Q: What does HSE06 on r²SCAN geometries give for an O atom (bonded to 3 In and 1 Zn; 3.47 Å from the defect) at interstitial H (charge -1; as a hydroxyl; nearest metals Zn at 2.4 Å, Zn at 2.6 Å, In at 2.8 Å, Zn at 3.2 Å and In at 3.3 Å) in amorphous InGaZnO4 of low density (5.53 g/cm³) (remark: such values missed their lab check; a learned potential made the glass; metals trap two of the electrons, and in HSE06 such forms are almost never as stable as charge +1)?
A: The ¹⁷O quadrupole coupling C_Q (eQV_zz/h) is -2.02 MHz.